Calculated properties

compound; case; theory; internuclear distance of the scissile Al–Sb bond to the leaving group [angstrom]; unsigned wavenumber of the imaginary mode [cm^-1]
second transition state in the aqueous cleavage of the Al-Sb bond of Al(OH)2(H2O)-SbH2 (a cluster model of AlSb) by acid hydrolysis with H3O⁺; "3 further explicit waters, etchant at 1 mol/L, hydrolysis; at this point: H transfer"; B3LYP-D4/C-PCM; 4.478; 890